| Crystal | Space group | Case | Method | Remark | Result |
|---|---|---|---|---|---|
| monoclinic SrY2Ni4Ga2 | C2/m | (010) slab, 6.1 Å thick | r2SCAN meta-GGA | - | work function 3.25 eV |
| rhombohedral In5As2Sb3 | R-3m | - | DFT (PBEsol) | - | lattice constant a 4.094 Å; lattice constant c 52.65 Å; density 7.099 g/cm³; mean distance to the nearest neighbour 2.899 Å; shortest distance between two atoms 2.828 Å |
| monoclinic Sn2Mo2S5Se3 | Cm | - | r2SCAN+D3(BJ) | - | mean electron effective mass 1.45 electron masses |
| monoclinic Pt2Ni6Ge3Si5 | Pm | - | AM05 | - | density of states within about 0.4 eV of the Fermi level 0.321 states/eV per atom |
| trigonal RhCo | P-3m1 | - | r2SCAN meta-GGA | - | net magnetic moment 1.11 μB per atom |
| tetragonal Nb4CuSi | P4/mcc | substitutional Pd on the Cu site, sublattice concentration 1/8 | r2SCAN meta-GGA | - | lattice constant a 6.234 Å; lattice constant c 5.015 Å; mean distance from the doped site to its 10 nearest neighbours 2.668 Å; change in volume per atom 0.527 % |
| trigonal TaW3S5Se3 | P3m1 | substitutional Sb on the W site (site 1 of 3), sublattice concentration 1/9 | BEEF-vdW | - | density of states within about 0.4 eV of the Fermi level 0.276 states/eV per atom |
| monoclinic RbAuZnS2 | C2/m | substitutional Br on the S site, sublattice concentration 1/12 | GW (G0W0@r2SCAN) | doubtful | computed widest gap near the Fermi level 1.199 eV |
| orthorhombic ZrAgAl | Cmcm | (001) slab, 10.8 Å thick | HSE06 hybrid DFT | - | computed band gap 0.00 eV |
| monoclinic Sc3TeSe | P21/m | (010) slab, 7.8 Å thick | r2SCAN meta-GGA | - | surface energy 1.03 J/m² |
| trigonal InGa3Al2N6 | P31m | - | r2SCAN meta-GGA | - | mean electron effective mass 0.22 electron masses |
| tetragonal Ni2ZrGe2 | I4/mmm | (100) slab, 3.8 Å thick | r2SCAN meta-GGA | - | work function 4.46 eV |